Cs₂HfI₂Br₄ in I4/mmm, #139 | DFT-HSE06 | calculated minimum direct energy gap 3.61 eV | calculated band gap with SOC 3.32 eV | calculated min. direct gap (incl. SOC) 3.32 eV
Y8PTe3Se3 in R-3m | r2SCAN+rVV10 | CIELAB lightness L* 70 | colour parameter a* 1 | CIELAB b* 19 | chroma C* 19